Computed values

Within optB88-vdW//r²SCAN+rVV10, tetrakis(dimethylamido)molybdenum adsorbed on a full inhibitor layer of butanethiol (bound by BuSH → C4H9S* + ½ H2; 5.9 per nm²) on bare (110) face of molybdenum (cell footprint 1.54 nm²) (remark: not checked against measurements) is found to have a molecular adsorption energy (negative if bound) of -0.65 eV.

adsorbed SiClI on Si-terminated TaSi2(10-12) was studied in optB88-vdW//rev-vdW-DF2 (remark: the same calculation in rev-vdW-DF2 missed its lab check; some starts fell apart, so it may be short-lived), where its ΔE_form (ref. HCl(g), SiH4(g), HI(g), H2(g)) equals -2.23 eV.

Within r2SCAN, a free-standing [100] nanowire (d = 0.87 nm) of cubic gold (Fm-3m, No. 225) (14 atoms per period) (remark: partly reconstructed from the ideal cut) is found to have a density of states at the Fermi level of 0.353 states/(eV atom).

the fourth transition state in the aqueous cleavage of the Si-N bond of Si(NH2)F2-NHSiH3 (a cluster model of silicon nitride) by acid hydrolysis with H3O⁺ (3 further explicit waters, etchant at 1 mol/L, associative path; at this point: Si-O forms) was studied in ωB97M-V/SMD//B3LYP-D4, where its Wiberg bond index of the Si–N bond to the leaving group equals 0.48, its central Si atomic charge (IAO) equals 1.93 e, its IAO charge on the leaving N equals -0.93 e and its Wiberg index of the developing Si···O bond equals 0.08.

TiF4 adsorbate on the (0001) surface of α-quartz SiO2 with a geminal silanol coverage of 9.7 per nm² (non-dissociative adsorption, θ = 0.70 nm⁻²) was studied in r²SCAN+rVV10, where its net atoms-in-molecules (Bader) charge on the adsorbate equals -0.12 e and its adsorption-induced vacuum level shift equals 0.59 eV.

lone W adatom on a suspended 1H-MoS2 sheet, one layer thick, strained 6% in biaxial tension, with two nearest S vacancies on opposite surfaces (adsorption site, 79-atom periodic sheet) was studied in HSE06+rVV10 on r²SCAN+rVV10 geometries, where its E_HOMO − E_vac (atom side) equals -5.80 eV and its LUMO energy relative to the vacuum level on the atom's side equals -5.26 eV.

Within HSE06, interstitial Li inside the layer in free-standing monolayer 2H-WSe2 (remark: the same atoms are lower as another defect; such sites, shapes and spins missed their lab check) is found to have a nearest-neighbor Li–W distance in charge state 0 of 2.26 Å, a Li Bader charge, charge state 0 of 0.79 e, a nearest-neighbor Li–W distance in charge state -1 of 2.26 Å, a Li Bader charge, charge state -1 of 0.79 e, a total magnetic moment (spin only) in charge state -2 of 1 μB and a nearest-neighbor Li–W distance in charge state -2 of 2.26 Å.

Within ωB97M-V//ωB97X-D3(BJ), gaseous SiMe3(NEtMe) (name: (ethylmethylamino)trimethylsilane) is found to have a N 2p weight in the hole orbital created by vertical ionization of 68 %, a C 2p weight in the hole orbital created by vertical ionization of 15 %, a H 1s weight in the hole orbital created by vertical ionization of 12 % and a r_rms (ionized orbital, vertical ionization) of 1.7 Å.

near-interface Si dangling bond (back bonds: 2 N, 1 O) in Si2N2O on Si(001) (3.5 Å into the amorphous Si2N2O from interface 1, total charge 0, reaction: Si• + HCl → Si-Cl + H) was studied in RPBE (remark: one path at one site in one model; an end point may not be fully relaxed; more than one step, with one saddle converged; not checked against measurements), where its TS energy referenced to the separated reactants, neutral dangling bond and gas-phase HCl equals 2.35 eV.

Within harmonic transition-state theory on r²SCAN+rVV10//rev-vdW-DF2, the H-elimination step cyclo[C(CCH3)CCCHCH]* → cyclo[C(CCH2)CCCHCH]* + H* on a NiSi(111) slab with Ni/Si termination (remark: the same calculation in rev-vdW-DF2 missed its lab check on barriers) is found to have a lg(k_fwd/s⁻¹) at 200 °C of 3.9, a lg(k_fwd/s⁻¹) at 300 °C of 5.4, a lg(k_fwd/s⁻¹) at 400 °C of 6.5 and a log10 of the reverse rate constant in s⁻¹ at 300 °C, per site at unit coverages of 4.5.

The initial uptake of tetrakis(dimethylamido)hafnium after the inhibitor benzotriazole (100 Pa; a layer with a one-molecule gap in each cell wherever it stays) on pair of bare Cu(111) and, as its reference, amorphous SiO2 with 4.1 OH/nm² (under 10 Pa of precursor) was studied in transition-state theory on rev-vdW-DF2//r²SCAN+rVV10 (no better than guessing on published processes) (remark: this method missed its lab check on sticking probabilities; first steps on ideal surfaces, not a film's selectivity; one patch of a glass that a learned potential made; the limits are for a further step that takes 1 s or no time; the slab has a lower form; this approach missed its lab check on selectivity; uptake on Cu(111) may be too high; uptake on SiO2 may be too low), where its lower bound on log10 of the ratio of uptake rates, Cu(111) to SiO2, at 150 °C equals -22.8, its lower bound on log10 of the ratio of uptake rates, Cu(111) to SiO2, at 250 °C equals -20.2, its lower bound on log10 of the ratio of uptake rates, Cu(111) to SiO2, at 350 °C equals -18.4, its upper limit of the common logarithm of the uptake rate on Cu(111) divided by that on SiO2, 150 °C equals -18.8, its upper limit of the common logarithm of the uptake rate on Cu(111) divided by that on SiO2, 250 °C equals -15.1 and its upper limit of the common logarithm of the uptake rate on Cu(111) divided by that on SiO2, 350 °C equals -13.0.

A Zn atom (bonded to 5 O at 1.96 to 2.16 Å) in amorphous In-Ga-Zn oxide (In:Ga:Zn = 1:3:6) (defect-free, quenched sample 2) was studied in r2SCAN (remark: such values missed their lab check; a learned potential made the glass; the sign means little, as η is near 1), where its QCC C_Q for Zn-67 equals 3.7 MHz and its ηQ equals 0.91.

the aqueous cleavage of the Si-N bond of Si(OH)3-N(SiH3)2 (a cluster model of silicon nitride) by HO2⁻ (keeping its O-O bond) (associative pathway, 3 additional explicit waters, etchant concentration 1 mol/L) was studied in ωB97M-V/SMD//B3LYP-D4 (remark: this method missed its lab check; ωB97M-V's Si-N barriers are far below those from measured etch rates), where its gas-phase electronic energy component of the Gibbs free energy of activation at 25 °C equals 80.9 kJ/mol, its solvation part of ΔG_act (continuum model, T = 25 °C) equals -12.2 kJ/mol, its zero-point component ΔE_ZPE of the Gibbs activation energy at 25 °C equals -2.3 kJ/mol, its finite-temperature enthalpy correction to the Gibbs free energy barrier (without ZPVE) at 25 °C equals -1.5 kJ/mol and its entropic contribution (−TΔS‡) to the Gibbs free energy of activation at 25 °C equals 4.2 kJ/mol.

the aqueous conversion of [Mg(C3H2O4)(H2O)4] (octahedral, singlet, ligand bound by 2 carboxyl O) to [Mg(C3H2O4)(H2O)5] (octahedral, singlet, ligand bound by 1 carboxyl O) (balanced by liquid water; ligand, in any protonation state: malonate) was studied in LC-ωPBE-D3(BJ)/SMD//B3LYP-D4 with no outer waters (remark: not checked against measurements), where its standard Gibbs energy change at 25 °C equals 25.7 kJ/mol.

The band of the Ge-H stretch of GeH bonded to three Si (one mode per cell) at the reacting site after the step H* + H* → H2(g) (with one atom from each of two neighbouring top atoms that aren't dimerised (SiH-H and GeH-H); each site atom also has an outer H) on Si(001)-(2×1):H surface (cell covering 2.4 square nanometres) was studied in r²SCAN+rVV10 (remark: the product may have lower forms), where its mean length of the bonds involved in the stretch equals 1.539 Å and its bond-projected interatomic force constant in Cartesian coordinates equals 15.1 eV/Å².

A defect pair of a carbon atom occupying an oxygen lattice site and a tungsten atom occupying a hafnium lattice site in baddeleyite-type hafnium(IV) oxide (net charge -2, oxygen site of coordination number 4, defect symmetry C1) was studied in RPBE at r²SCAN's lattice, where its bond length r(C–W) in the defect centre equals 1.999 Å.

Within r2SCAN, orthorhombic Au3Zr (Pmmn, No. 59) (a < b setting) (remark: not checked against measurements) is found to have a ballistic conductance per unit area across the (001) plane of 0.403 ×10¹⁵ S/m², a ballistic conductance per unit area across the (100) plane of 0.477 ×10¹⁵ S/m², a ballistic conductance per unit area across the (010) plane of 0.706 ×10¹⁵ S/m², a ballistic conductance per unit area across the (110) plane of 0.549 ×10¹⁵ S/m², a ballistic conductance per unit area across the (101) plane of 0.472 ×10¹⁵ S/m² and a ballistic conductance per unit area across the (011) plane of 0.558 ×10¹⁵ S/m².

Within r²SCAN with semicore states, an O atom (bonded to 2 In and 1 Ga at 1.85 to 2.09 Å) in amorphous InGaZnO4 of low density (5.53 g/cm³) (defect-free, quenched sample 3) (remark: such values missed their lab check; a learned potential made the glass) is found to have a NQCC C_Q for ¹⁷O of 6.22 MHz.

Within r²SCAN with HSE06 band edges, interstitial C in alpha-quartz GeO2 (P3121) (remark: a lower state may be missing; the host's gap may be too narrow) is found to have a (2+/0) thermodynamic transition level above the valence band edge of 2.73 eV and a (2+/0) thermodynamic transition level below the conduction band edge of 2.75 eV.

A free-standing (110) nanofilm (thickness 0.57 nm) of tetragonal copper dialuminide (I4/mcm, No. 140) (ordered chlorine adsorption at 4.9 atoms/nm² on the upper face of a slab of 5 atomic planes, each side ending in Al initially 1.35 Å from the Al plane beneath, conduction along [1-1-1] at 300 K) was studied in RPBE on rescaled r²SCAN geometries (remark: not checked against measurements), where its ballistic electrical conductance per unit width with a rigid -0.2 eV shift of the Fermi level equals 4.79 G₀/nm, its ballistic electrical conductance per unit width with a rigid -0.1 eV shift of the Fermi level equals 5.40 G₀/nm, its ballistic electrical conductance per unit width with a rigid +0.1 eV shift of the Fermi level equals 6.05 G₀/nm and its ballistic electrical conductance per unit width with a rigid +0.2 eV shift of the Fermi level equals 5.25 G₀/nm.

Within r²SCAN+rVV10, vacancy-compensated Sb-doped Pca2₁ ZrO2, Sb on 6.25% of cation sites and vacancies on 1.56% of O sites (no applied stress, one SQS realization with cell contents Zr30Sb2O63) is found to have a cell volume normalized per cation site of 34.23 Å3 and a mean polar shift of the anions from ideal fluorite positions of 0.273 Å.

Within LDA, zinc blende Ga0.75Sc0.25N with Al on 16.7% of the cation sites (stress-free, one quasi-random Ga28Sc12Al8N48 cell) is found to have a lattice parameter a of 4.524 Å.

Within PBEsol, an interstitial nickel atom in cubic carbon (Fd-3m, No. 227) (in the energetically most favorable arrangement on its migration route) (remark: the same calculation in r2SCAN missed its lab check) is found to have a P_min (q = 0), lowest principal value of the elastic dipole tensor Pij (P > 0 for expansion) of 26.0 eV, a second-largest principal component of the elastic dipole tensor for charge state 0 (positive if the defect expands the lattice) of 51.5 eV and a highest principal component of the elastic dipole tensor, P_max (charge state 0, positive for expansion of the host) of 51.5 eV.

Within HSE06 (partly with r²SCAN force constants) + T-matrix and Boltzmann transport, Pt on Ga's site in zinc-blende GaAs (F-43m) (charge -1, no free-carrier scattering) (remark: the same calculation in r2SCAN missed its lab check on dopants that give free carriers; the defect's scattering is probably a little low; rough, as its electronic state depends on the k-points; the force constants are rough) is found to have a κL at 300 K with 1 × 10¹⁷ defects/cm³ of 46.0 W/mK, a 300 K lattice thermal conductivity at a defect density of 1E18 cm-3 of 44.6 W/mK, a lattice thermal conductivity at 300 K for a defect concentration of 1 × 10¹⁹ cm⁻³ of 36.6 W/mK, a phonon thermal conductivity at 300 K and a defect density of 1 × 10²⁰ cm⁻³ of 19.5 W/mK and a lattice thermal conductivity at 300 K for a defect concentration of 1 × 10²¹ cm⁻³ of 7.08 W/mK.